TS3 of Cd-Te bond oxidation by aqueous H2O2 in the Cd(OH)(H2O)2-TeH model cluster of CdTe (3 further explicit waters, etchant at 1 mol/L, multistep oxidation; at this point: Cd-O forms) was studied in B3LYP-D4/C-PCM, where its cadmium–tellurium separation along the bond to the leaving group equals 2.845 Å, its magnitude of the imaginary wavenumber equals 71 1/cm, its length of the partially formed Cd-O bond equals 2.824 Å and its ∠(forming bond, bond to LG) equals 91 deg.

Within B3LYP-D4/C-PCM, the transition state in the aqueous cleavage of the Cd-Te bond of Cd(OH)(H2O)2-TeH (a cluster model of CdTe) by water (3 further explicit waters, in pure water, hydrolysis; at this point: Cd-Te breaks) is found to have a cadmium–tellurium separation along the bond to the leaving group of 3.798 Å and a magnitude of the imaginary wavenumber of 35 1/cm.